Computed values

Cd substituting for Pd (Cd(Pd)) (next to 6 Au and 6 Pd) in Pd5Au6 [#12] (1-in-15 replacement) was studied in optPBE-vdW (remark: doubtful: it includes the strain energy of another functional's geometry), where its substitution energy equals -0.86 eV.
Within rev-vdW-DF2, the (001) surface of InHBr [C2/m] (17.9 Å film) is found to have an ionization energy of 5.24 eV.